First-principles data

According to transition-state theory on rev-vdW-DF2//r²SCAN+rVV10 (no better than guessing on published processes), the initial uptake of MoCl5 after the inhibitor aniline (100 Pa; a full layer wherever it stays) on clean Mo(110) vs. amorphous SiO$_2$ with 4.1 OH/nm² (precursor at 10 Pa) (remark: this method missed its lab check on sticking probabilities; first steps on ideal surfaces, not a film's selectivity; one patch of a glass that a learned potential made; the slab has a lower form; this approach missed its lab check on selectivity; uptake on SiO2 may be too low) has a log10 of the uptake selectivity for Mo(110) over SiO$_2$ (ratio of rates) at 400 °C of -0.8 and a log10 of the uptake selectivity for Mo(110) over SiO$_2$ (ratio of rates) at 550 °C of -0.8.